First-principles data

When anatase hafnium oxide in I4₁/amd (-1% biaxial strain in the (001) plane) is calculated with DFT (PBEsol) (remark: without LO-TO splitting), the highest optical phonon frequency at Γ is 682 cm^-1. Experimentally, unstrained HfO2 (monoclinic, P21/c) has a highest zone-centre phonon of 774 cm⁻¹ (highest Raman-active mode, Raman spectroscopy).

We ran vdW-DF-cx on trigonal ordered TiS₁.₅Se₀.₅ in P3m1 (remark: doubtful: it includes the strain energy of another functional's geometry) and found that its E_form is -1.56 eV atom⁻¹.

When trigonal SnSi₂Ge₃ in P3m1 (-0.5% biaxial strain in the (0001) plane) is calculated with GFN1-xTB (tight binding), the strain energy per atom is 0.571 meV/atom and the mean in-plane stress σ∥ (positive = tensile) is -0.677 GPa.

When hexagonal NaFeN in P6₃mc (-1% biaxial strain in the (10-10) plane) is calculated with DFT (PBE), the strain energy per atom is 1.394 meV/atom and the mean in-plane stress σ∥ (positive = tensile) is -1.677 GPa.